Calculated properties

At the r2SCAN+rVV10 level, Ga2SrTe2Se2 (Cccm, No. 66) shows a crystallographic density D_x of 5.07 g/cm3, a formation energy with respect to competing phases of 21 meV atom⁻¹ and a crystal binding energy relative to isolated atoms of 3.67 eV/atom. According to r²SCAN, Dy4Sb3 (I-43d, No. 220) has a crystallographic density D_x of 8.78 g/cm3, a formation energy with respect to competing phases of 41 meV atom⁻¹ and a density of states at the Fermi level of 0.94 per eV per atom. According to r²SCAN, NiDySi2 (Cmcm, No. 63) has a crystallographic density D_x of 7.19 g/cm3, a formation energy with respect to competing phases of -29 meV atom⁻¹ and a density of states at the Fermi level of 0.34 per eV per atom. According to r²SCAN, PdCsAs (P21/c, No. 14) has a crystallographic density D_x of 5.69 g/cm3, a formation energy with respect to competing phases of 11 meV atom⁻¹, a crystal binding energy relative to isolated atoms of 3.10 eV/atom and a density of states at the Fermi level of 0.23 per eV per atom.